Calculated properties

[RPBE] Cu substituting for Al at the Σ5 (310)[001] symmetric tilt grain boundary in L12 Al3Sc, solute coverage 0.95 atoms/nm² (remark: not checked against measurements): E_seg (best site, relative to the matching site in bulk Al3Sc, negative if bound) = -0.56 eV